Cs3 La1 S6 Sc2 (space group Cm, monoclinic) | HISS | VRH shear modulus G 25.25 GPa | Young's modulus (Voigt–Reuss–Hill average) 64.18 GPa | maximum zone-centre vibrational frequency of the computational cell 303.6 cm-1 | energy relative to the composition-weighted average of CsScS₂ and CsLaS₂ in their R3m forms 22.71 meV/atom | VRH Poisson's ratio 0.271 | polycrystalline longitudinal sound velocity 4.448 km s⁻¹
Au5 La1 (space group P6/mmm, hexagonal) | optB88-vdW (remark: without LO-TO splitting) | maximum zone-center phonon frequency (no LO-TO splitting) 205 cm-1
Hf1 N3 Zr2 (space group Immm, orthorhombic), constrained to the Zr₂NbN₃ lattice | DFT-r2SCAN | electron-phonon mass enhancement parameter λ 0.795 | electron mean free path at 300 K 5.148 nm
Au1 Cu1 In2 Te4 (space group I-4, tetragonal) | DFT (LDA) | maximum zone-centre vibrational frequency of the computational cell 188.2 cm-1 | energy relative to the composition-weighted average of AuInTe₂ and CuInTe₂ in their I-42d forms 0.890 meV/atom
Cd4 Mg1 S4 Se1 (space group R3m, rhombohedral), (11-20) in-plane biaxial strain of +1.6% | DFT-r2SCAN | energy relative to the unstrained structure 3.632 meV/atom | half-trace of the in-plane stress tensor (compression negative) 1.429 GPa
Bi2 Ca1 Hf1 O6 (space group R3, rhombohedral), (0001) in-plane biaxial strain of -1.2% | MACE-MPA-0 (machine-learned potential) | lowest zone-center optical phonon frequency (negative if imaginary) 71.34 cm-1
L12 NbRu₃, (111) in-plane biaxial strain of -1.6% | rMS-RPBEl | atomic volume 14.2 Å³/atom
NaAg3ZrSe4 (space group P-43m) | DFT-PBEsol (remark: without LO-TO splitting) | maximum zone-center phonon frequency (no LO-TO splitting) 275 cm-1
Zr4Si4SeS3 (space group I4mm) | DFT (LDA) | enthalpy of formation -1.35 eV per atom
Ca1 La2 Pd3 (space group P4/mmm, tetragonal) | DFT (LDA) | computed energy gap 0.00 eV
AgCuAsO4 (space group I-4) | DFT-HSE06 (remark: doubtful: it relaxed to a cell whose proportions differ from the given one's by over 8%) | atomic volume 14.5 Å³/atom
Al3 Rh1 (space group Pm-3n, cubic) | TPSS | enthalpy of formation -0.58 eV per atom